| Crystal | Space group | Theory | K0 [GPa] |
|---|---|---|---|
| Al6 Cu1 Rh1 | Fm-3m | LDA | 129 |
| Co1 Ni3 | R-3m | PET-OMat-S (machine-learned potential) | 198 |